Simulation summary

* shorted FeCAP made of (001)-oriented Pca21 Hf<sub>0.5</sub>Zr<sub>0.5</sub>O<sub>2</sub> and (100)-oriented, oxygen-terminated RuO<sub>2</sub> electrodes, 8 cation planes thick, ordered alloy, rutile RuO2 strained to fit the film, abrupt single-domain model, polarization counted from cubic fluorite, with 1 O added for each outermost cation at its top interface, polarized toward the top interface: PBEsol on r2SCAN+rVV10 geometries (remark: not checked against measurements; an energy is sensitive to spin; the reference film became distorted at an interface; includes any change in the interface's reconstruction) uncorrected reaction energy for adding oxygen to the stoichiometric interface from O<sub>2</sub> at 0 K -0.25 eV per O added
* short-circuited Pt(111)/Hf<sub>0.5</sub>Zr<sub>0.5</sub>O<sub>2</sub>(111)/Pt(111) capacitor with the film in the ferroelectric Pca2_1 phase, 6 cation planes thick, ordered alloy, fcc Pt strained to fit the film, abrupt single-domain model, polarization counted from cubic fluorite, with 1 O added for each outermost cation at its top interface, polarized toward the top interface: LDA on r2SCAN+rVV10 geometries (remark: not checked against measurements; an electrode reconstructed; an energy is sensitive to the k-mesh; an electrode reconstructed in the reference capacitor; includes any change in the interface's reconstruction) uncorrected reaction energy for adding oxygen to the stoichiometric interface from O<sub>2</sub> at 0 K -1.20 eV per O added